Calculated properties

Compound, Space group, Method, Result
Nb3 Pt2 Ta5, Amm2, BEEF-vdW, density of states within about 0.4 eV of the Fermi level 1.080 states/eV per atom; energy of mixing from Nb4Pt and Ta4Pt in the Fmmm structure 4.077 meV/atom
Lu3Pd6Ag2Au, C2/m, AM05, density of states within about 0.4 eV of the Fermi level 0.325 states/eV per atom